Computed values

With r²SCAN, we obtain for Pt3CuB (C2/m) an electron occupation of the 5d subshell per platinum atom of 8.9, an occupied Pt 5d band center relative to the Fermi level of -3.74 eV, an electron occupation of the 3d subshell per copper atom of 9.8, an occupied Cu 3d band center relative to the Fermi level of -1.93 eV, an electron occupation of the 2p subshell per boron atom of 2.5 and an occupied B 2p band center relative to the Fermi level of -5.60 eV. Calculations on GePtSe (Pca2_1, no. 29) with r²SCAN yield an electron occupation of the 4p subshell per selenium atom of 4.4 and a normalized first moment of the occupied Se 4p projected density of states about the VBM of -3.54 eV. Calculations on O9SnV3 (Cc, no. 9) with r2SCAN+U yield an electron occupation of the 2p subshell per oxygen atom of 4.8 and a normalized first moment of the occupied O 2p projected density of states about the VBM of -4.37 eV. With r²SCAN, we obtain for Al3O8Pb2Sm (Pn-3m, no. 224) an electron occupation of the 3p subshell per aluminum atom of 0.7, a normalized first moment of the occupied Al 3p projected density of states about the VBM of -3.25 eV, an electron occupation of the 2p subshell per oxygen atom of 5.1 and a normalized first moment of the occupied O 2p projected density of states about the VBM of -2.09 eV. Calculations on Cu4Ni2Sc (I4/mmm, no. 139) with r²SCAN yield an electron occupation of the 3d subshell per scandium atom of 2.0, an occupied Sc 3d band center relative to the Fermi level of -2.71 eV, an electron occupation of the 3d subshell per nickel atom of 8.9, an occupied Ni 3d band center relative to the Fermi level of -1.71 eV, an electron occupation of the 3d subshell per copper atom of 9.7 and an occupied Cu 3d band center relative to the Fermi level of -3.35 eV. With r²SCAN, we obtain for HfInIrRh (F-43m, no. 216) an electron occupation of the 5d subshell per hafnium atom of 2.9, an occupied Hf 5d band center relative to the Fermi level of -3.55 eV, an electron occupation of the 4d subshell per rhodium atom of 8.4, an occupied Rh 4d band center relative to the Fermi level of -3.00 eV, an electron occupation of the 5d subshell per iridium atom of 8.0 and an occupied Ir 5d band center relative to the Fermi level of -3.29 eV. With r²SCAN, we obtain for Ba4O18Sb3Sr2Y3 (P1, no. 1) an electron occupation of the 5p subshell per barium atom of 5.9, a normalized first moment of the occupied Ba 5p projected density of states about the VBM of -10.41 eV, an electron occupation of the 4d subshell per yttrium atom of 1.4, a normalized first moment of the occupied Y 4d projected density of states about the VBM of -2.34 eV, an electron occupation of the 5s subshell per antimony atom of 0.7 and a normalized first moment of the occupied Sb 5s projected density of states about the VBM of -7.16 eV. With r2SCAN+U, we obtain for Na4CaFe4(PO4)6 (C2) an electron occupation of the 3d subshell per iron atom of 5.6, a normalized first moment of the occupied Fe 3d projected density of states about the VBM of -5.85 eV, an electron occupation of the 3p subshell per phosphorus atom of 1.0, a normalized first moment of the occupied P 3p projected density of states about the VBM of -4.95 eV, an electron occupation of the 2p subshell per oxygen atom of 5.1 and a normalized first moment of the occupied O 2p projected density of states about the VBM of -2.75 eV.